compound, case, functional, remark, "ΔrS(298 K, 1 bar) [J/(mol K)]", ZPE contribution to the enthalpy of reaction [kJ/mol]
gas-phase oxidative addition Ir(acac)(cod) + HI → IrH(acac)(cod)I, "acac: acetylacetonate, cod: 1,5-cyclooctadiene", ωB97X-D3(BJ), -, -155.7, 16.6
gas-phase reaction Si(CH3)3(N(CH3)2) + B(OH)(OSiH3)2 → Si(CH3)3(OB(OSiH3)2) + HN(CH3)2, second reactant: a molecular model of boron's hydroxyl; surface modeled: silica, ωB97X-D3(BJ), -, -11.7, 1.5
metathesis reaction MoO2Cl2 + AlH3 → MoH(O)2Cl + AlH2Cl in the gas phase, -, ωB97X-D3(BJ), -, 22.4, 4.2
the gas-phase reaction Si(CH3)3(NHSi(CH3)3) + Si(OH)(OSiH3)3 → Si(OH)(CH3)3 + Si(CH3)3(NHSi(OSiH3)3), second reactant: a molecular model of a lone silanol; surface modeled: silica, ωB97X-D3(BJ), -, -14.0, 0.2
oxidative addition Rh(acac)(cod)(g) + SiH2Cl2(g) → RhH(SiHCl2)(acac)(cod)(g), "acac: acetylacetonate, cod: 1,5-cyclooctadiene", ωB97X-D3(BJ), -, -173.6, 5.9
the gas-phase silylation TiI4 + SiH4 → Ti(SiH3)I3 + HI, -, ωB97X-D3(BJ), -, 25.3, -4.6
metathesis reaction Ga(C2H5)3 + BH3 → GaH(C2H5)2 + BH2CH2CH3 in the gas phase, -, ωB97X-D3(BJ), -, 38.2, 1.5
the gas-phase reaction Ru(chd)(CO)2 + Si(OH)(NH2)3 → RuH(OSi(NH2)3)(chd)(CO)2, "second reactant: a molecular model of a silanol on nitride; surface modeled: silicon nitride; chd: 1,3-cyclohexadiene", ωB97X-D3(BJ), "the new group bends back onto the metal, which a surface may not allow", -199.6, 2.5
gas-phase Si2H6 activation by Ni(PF3)3 through oxidative addition to yield Ni(SiH3)2(PF3)3, -, ωB97X-D3(BJ), -, -208.9, 12.6
gas-phase silylation reaction SiH(CH3)3 + SiH4 → CH3SiH(CH3)SiH3 + CH4, -, ωB97X-D3(BJ), -, 14.4, 4.4
metathesis reaction SiF4 + Al(C2H5)3 → SiF3CH2CH3 + Al(C2H5)2F in the gas phase, -, ωB97X-D3(BJ), -, 27.5, 3.3
gas-phase reaction MoOF4 + Si(OH)2(OSiH3)2 → Mo(OSi(OH)(OSiH3)2)(OH)F4, second reactant: a molecular model of a geminal silanol; surface modeled: silica, ωB97X-D3(BJ), -, -189.4, 6.4